- Na2LiPuCl6 (R3): r2SCAN+rVV10 magnetisation μ_0M 0.24 T
- Sr2Cu3O4Br2 (I4/mmm): r2SCAN+U shortest Cu–O distance 1.94 Å, shortest Sr–O distance 2.60 Å, shortest Sr–Br distance 3.18 Å
- Ti2AgAl3 (R-3m): r²SCAN interband imaginary permittivity ε″ at 3 eV 11, interband imaginary permittivity ε″ at 5 eV 17
- C10H12MnN2O6 (C2/c): r2SCAN+rVV10 highest spin moment in any atom-centred sphere 4.23 Bohr magnetons
- MgHf6Zr (Amm2): r²SCAN unscreened plasma frequency 2.30 eV, √⟨v_F²⟩ 2.72 ×10⁵ m/s, λ × ρ_0 26.6 ×10⁻¹⁶ Ω m², lowest plasma frequency ω_p 1.99 eV, maximum Drude plasma frequency 2.47 eV, resistivity–mean free path product along the best axis 24.3 ×10⁻¹⁶ Ω m²
- Mg4TiTa3N8 (R-3m): r²SCAN unscreened plasma frequency 4.85 eV, √⟨v_F²⟩ 6.08 ×10⁵ m/s, λ × ρ_0 13.2 ×10⁻¹⁶ Ω m², lowest plasma frequency ω_p 2.81 eV, maximum Drude plasma frequency 5.60 eV, resistivity–mean free path product along the best axis 10.0 ×10⁻¹⁶ Ω m²
- Ti4NbN4 (I4/m): r²SCAN compression modulus 264 GPa
- ZrTi2AuN (P4/mmm): r²SCAN interband ε_2 averaged over 800–2500 nm 28
- RbCa2NpBr8 (P2/m): HSE06 calculated energy band gap 3.8 eV
- Sr5Np5O18 (P-1): r2SCAN+U magnetic moment 0.3 Bohr magnetons per atom
- FeZnSb2 (P-3m1): r²SCAN Sb 5p electron count per atom (filled states) 3.7, barycentre of the filled part of the Sb 5p band referenced to the Fermi energy -3.55 eV
- V3FeRu4 (R-3m): r²SCAN reflectance at a wavelength of 450 nm 63 %, reflectance at a wavelength of 550 nm 61 %, reflectance at a wavelength of 633 nm 61 %, reflectance at a wavelength of 650 nm 61 %
- SrGaSbO5 (C2/c), 121Sb Mössbauer spectrum: r²SCAN Sb isomer shift δ (vs. InSb) 8.65 mm/s, Mössbauer quadrupole coupling of antimony -1.00 mm/s, principal EFG component V_zz at the Sb site 2.29 ×10²¹ V/m², EFG asymmetry (Sb) 0.26
- C16H18 (C2/c): r2SCAN+rVV10 effective mass of electrons 2.40 m_e
- Sc4CoCu2Zn (R-3m): r²SCAN reflectance at a wavelength of 450 nm 38 %, reflectance at a wavelength of 550 nm 42 %, reflectance at a wavelength of 633 nm 44 %, reflectance at a wavelength of 650 nm 45 %
- Fr2SnPo3 (C2/m): r2SCAN+rVV10 Sn 5s electron count per atom (filled states) 1.4, centroid of the occupied Sn 5s PDOS (E_VBM = 0) -7.26 eV, Sn 5p electron count per atom (filled states) 2.3, centroid of the occupied Sn 5p PDOS (E_VBM = 0) -3.45 eV, Po 6p electron count per atom (filled states) 4.6, centroid of the occupied Po 6p PDOS (E_VBM = 0) -1.33 eV
- CoPdGa2 (P4/mmm): r²SCAN magnetic moment on the cobalt atom 1.06 Bohr magnetons, magnetic moment on the palladium atom 0.05 Bohr magnetons
- CaHf(AsO4)2 (I-4m2): r²SCAN elastic stiffness constant C11 271 GPa, elastic stiffness constant C12 46.8 GPa, elastic stiffness constant C13 101 GPa, elastic stiffness constant C33 379 GPa, elastic stiffness constant C44 72.7 GPa, elastic stiffness constant C66 26.3 GPa
- W3BC (Cmcm): r²SCAN product of resistivity and electron mean free path along the least favourable axis 17.3 ×10⁻¹⁶ Ω m²
- Ni2RhAl3 (P4/mmm): r²SCAN E_f -0.8 eV/atom
- BaZn2F6 (C2/m): r²SCAN electron effective mass along a direction 10° from [100] 0.54 m_e, m_e* along b 0.55 m_e, electron effective mass at 10° from c* 0.60 m_e
- Ca2Mg3Zn (P6_3/mmc): r²SCAN unscreened plasma frequency 3.96 eV, √⟨v_F²⟩ 5.37 ×10⁵ m/s, λ × ρ_0 17.9 ×10⁻¹⁶ Ω m², lowest plasma frequency ω_p 3.80 eV, maximum Drude plasma frequency 4.26 eV, resistivity–mean free path product along the best axis 16.0 ×10⁻¹⁶ Ω m²
- Ba2ThCd2Sb4 (C2/m): r2SCAN+rVV10 centroid of the occupied Cd 4d PDOS (E_VBM = 0) -9.23 eV, Sb 5s electron count per atom (filled states) 1.7, centroid of the occupied Sb 5s PDOS (E_VBM = 0) -8.98 eV, Sb 5p electron count per atom (filled states) 4.4, centroid of the occupied Sb 5p PDOS (E_VBM = 0) -2.08 eV
- Ca2RuAl3 (P63/mmc): r²SCAN reflectance at a wavelength of 450 nm 52 %, reflectance at a wavelength of 550 nm 56 %, reflectance at a wavelength of 633 nm 55 %, reflectance at a wavelength of 650 nm 55 %
- Rb2MoBr2F4 (I4/mmm): r2SCAN+U+rVV10 electron effective mass in the ab plane 34 m_e
- FeTi6S12 (C2/m): r²SCAN E_f -1.4 eV/atom
- CaAu4Cd2 (I4/mmm): r²SCAN V/N 20 Å³/atom
- Na3RuCl7 (Cm): r2SCAN+rVV10 VB1–VB2 splitting in the spin channel of the VBM 0.53 eV
- KNaMnCl4 (P2_1/m): r2SCAN+U+rVV10 shifted to the HSE06 gap b-axis refractive index at 589 nm 1.64, refractive index at 7° from [001] at a wavelength of 589 nm 1.65, 589 nm index of refraction with vibration direction approximately normal to (100) 1.66
- YMg2Ag4Zn (R-3m): r²SCAN reflectance at a wavelength of 450 nm 61 %, reflectance at a wavelength of 550 nm 59 %, reflectance at a wavelength of 633 nm 66 %, reflectance at a wavelength of 650 nm 68 %
- Ag2InSnTe4 (I-42m): r2SCAN+rVV10 Te 5p contribution to N(E_F) in states per eV per Te atom 0.44
- GdZnTl (P6_3/mmc): r²SCAN reflectance at a wavelength of 450 nm 49 %, reflectance at a wavelength of 550 nm 53 %, reflectance at a wavelength of 633 nm 55 %, reflectance at a wavelength of 650 nm 55 %